amorphous InGaZnO4 with a low mass density of 4.75 g cm⁻³, In atom (bonded to 5 O at 2.00 to 2.25 Å), defect-free, melt-quenched sample 5 by HSE06 on r2SCAN geometries (remark: such values missed their lab check, which had only other elements; a learned potential made the glass; the sign means little, as η is near 1) → C_Q (e²qQ/h) of ¹¹⁵In -223 MHz